Calculated properties

According to rev-vdW-DF2, RhAg7 [Fm-3m] has a density of states within about 0.4 eV of the Fermi energy of 0.453 states/eV per atom.

At the rVV10 level, a sheet of NiV2F12 [P-1] (1 layer) shows a net magnetization of 0.13 μB/atom.

At the r2SCAN level, a slab cut parallel to the (010) plane of InTi2Hf3 (approximately 13 Å in thickness, {110}-oriented in the parent tetragonal frame, manganese in place of the outermost titanium) shows a density of states within about 0.2 eV of the Fermi energy of 0.743 states/eV per atom, a spin polarisation of the electronic states near the Fermi level of -10.29 % and a maximum atom-resolved spin moment of 4.101 μB.

At the MACE-MPA-0 (machine-learned potential) level, Co5V [Cmmm, #65] shows a min. optical phonon freq. at Γ (imag. as negative) of 160.3 cm-1.